Formula & Case & Method & Remark & EB(Hf 4f7/2) (adsorbate-free surface E_vac = 0, calibrated to one experimental line) [eV] \\
\hline
bare, unpassivated (001) surface of the monoclinic polymorph of HfO2 & surface Hf atom (bonded to 6 O; 0.8 Å below the adsorbate-free surface's top heavy atom) beside intact adsorbed SiMe3(NHSiMe3), adsorbed at an areal density of 0.95/nm² & PBEsol ΔSCF on r2SCAN+rVV10 geometries & its lab check passed, but had no case like this; the surface is metastable, as it has a lower form; its calibration, in a metal, may not carry over; at best metastable, as a reacted form is lower; a bond of the surface opens; less sure for a transition metal in a compound & 21.53 \\